Computed values

## an isolated pair of neutral Mg and Tl atoms, lowest electronic state found, positive if the Tl end is positive
scalar-relativistic r2SCAN results
dipole moment at R = 0.6 Å: 1.77 D
dipole moment at R = 0.7 Å: 2.45 D
dipole moment at R = 0.8 Å: 1.47 D
dipole moment at R = 0.9 Å: 0.74 D
dipole moment at R = 1 Å: -1.40 D
dipole moment at R = 1.1 Å: -0.96 D

## gaseous Ir(CO)3(NO)
PBE0-D3(BJ) results
total dipole moment: 0.46 D
highest occupied molecular orbital eigenvalue, ε_HOMO: -7.31 eV
theoretical E_LUMO − E_HOMO: 5.16 eV
vibrational zero-point energy: 85.8 kJ/mol
S⦵(298 K): 408 J/(mol K)
harmonic ν̃ of the most intense IR band: 2122 cm⁻¹

## gaseous GaH2Br
PBE0-D3(BJ) results
total dipole moment: 1.89 D
highest occupied molecular orbital eigenvalue, ε_HOMO: -8.02 eV
theoretical E_LUMO − E_HOMO: 6.13 eV
vibrational zero-point energy: 37.1 kJ/mol
S⦵(298 K): 276 J/(mol K)
harmonic ν̃ of the most intense IR band: 731 cm⁻¹

## gaseous Al(C2H5)2F
PBE0-D3(BJ) results
permanent electric dipole moment: 1.93 D
orbital energy of the HOMO, ε_HOMO: -7.25 eV
theoretical frontier orbital energy gap: 6.72 eV
E_ZPE: 345.2 kJ/mol
standard absolute entropy, 298 K: 398 J/(mol K)

## gaseous SnH3(NEt2), name: (diethylamido)trihydridotin
ωB97M-V without VV10//ωB97X-D3(BJ) results
total dipole moment: 0.55 D

## gaseous TeOBr2, name: dibromooxotellurium
ωB97M-V without VV10//ωB97X-D3(BJ) results
total dipole moment: 3.21 D

## gaseous Mo(C2H4)(CO)5
PBE0-D3(BJ) results
total dipole moment: 2.74 D
highest occupied molecular orbital eigenvalue, ε_HOMO: -6.65 eV
theoretical E_LUMO − E_HOMO: 5.07 eV
vibrational zero-point energy: 251.8 kJ/mol
S⦵(298 K): 503 J/(mol K)
harmonic ν̃ of the most intense IR band: 2070 cm⁻¹

## gaseous W((CH3)3CNH)Cl4
ωB97X-D3(BJ) results
permanent dipole moment: 4.05 D

## gaseous CHF2OCH3, name: difluoromethyl methyl ether
ωB97M-V without VV10//ωB97X-D3(BJ) results
total dipole moment: 1.19 D
static isotropic electronic polarizability α_iso: 5.05 Å^3

## gaseous GaCl2(OSiH3), name: dichloro(siloxo)gallium
ωB97M-V without VV10//ωB97X-D3(BJ) results
total dipole moment: 0.47 D

## gaseous YH2(NH2), name: amidodihydridoyttrium
ωB97M-V without VV10//ωB97X-D3(BJ) results
total dipole moment: 2.14 D

## gaseous LaOCl, name: chlorooxolanthanum
ωB97M-V without VV10//ωB97X-D3(BJ) results
total dipole moment: 8.08 D

## gaseous Ni(PMe3), name: (trimethylphosphine)nickel
ωB97M-V without VV10//ωB97X-D3(BJ) results
remark: a ground state's spin is unsure
total dipole moment: 1.13 D

## gaseous AsOF, name: fluorooxoarsenic
ωB97M-V without VV10//ωB97X-D3(BJ) results
total dipole moment: 3.15 D

## gaseous Si(CH2)(CH3)3
ωB97X-D3(BJ) results
permanent dipole moment: 0.05 D

## gaseous RhHCl4
ωB97X-D3(BJ) results
remark: a species has a lower, rearranged form
permanent dipole moment: 1.36 D

## single gas-phase pair of neutral Sc and Ga atoms, lowest-energy state found, μ > 0 for Ga(δ+) polarity
scalar-relativistic r2SCAN results
dipole moment at R = 1.1 Å: -6.77 D
dipole moment at R = 1.2 Å: -6.72 D
dipole moment at R = 1.3 Å: -6.71 D
dipole moment at R = 1.4 Å: -6.73 D
dipole moment at R = 1.5 Å: -6.78 D
dipole moment at R = 1.6 Å: -6.85 D

## gaseous CH3NC(CH3)N(CH3)SiH2SiH3
ωB97X-D3(BJ) results
permanent dipole moment: 3.74 D

## single gas-phase pair of neutral Se and Sb atoms, lowest-energy state found, μ > 0 for Sb(δ+) polarity
scalar-relativistic r2SCAN results
dipole moment at R = 0.3 Å: -2.36 D
dipole moment at R = 0.35 Å: -3.92 D
dipole moment at R = 0.4 Å: -4.27 D
dipole moment at R = 0.45 Å: -2.91 D
dipole moment at R = 0.5 Å: -3.75 D
dipole moment at R = 0.6 Å: -1.15 D

## gaseous IrH(SiHCl2)(MeCp)
ωB97X-D3(BJ) results
permanent dipole moment: 3.20 D

## gaseous AsHF, name: fluorohydridoarsenic
ωB97M-V without VV10//ωB97X-D3(BJ) results
total dipole moment: 1.91 D

## an isolated pair of neutral Ne and Nb atoms, lowest electronic state found, positive if the Nb end is positive
scalar-relativistic r2SCAN results
dipole moment at R = 0.2 Å: -1.73 D
dipole moment at R = 0.25 Å: -1.78 D
dipole moment at R = 0.3 Å: -1.85 D
dipole moment at R = 0.35 Å: -2.01 D
dipole moment at R = 0.4 Å: -2.23 D
dipole moment at R = 0.45 Å: -2.72 D

## single gas-phase pair of neutral Se and Ba atoms, lowest-energy state found, μ > 0 for Ba(δ+) polarity
scalar-relativistic r2SCAN results
dipole moment at R = 0.7 Å: 0.14 D
dipole moment at R = 0.8 Å: 1.01 D
dipole moment at R = 0.9 Å: 1.87 D
dipole moment at R = 1 Å: 2.39 D
dipole moment at R = 1.1 Å: 2.42 D
dipole moment at R = 1.2 Å: 2.28 D

## gaseous GeO(OH)2, name: dihydroxooxogermanium
ωB97M-V without VV10//ωB97X-D3(BJ) results
total dipole moment: 1.55 D